Calculated properties

| Formula | Method | E<sub>bind</sub> [meV/Å²] | Interlayer distance [angstrom] | Interfacial dipole [eV] |
|---|---|---|---|---|
| MoTeS on MoS2 | r²SCAN+rVV10 | 17.71 | 3.362 | 0.03 |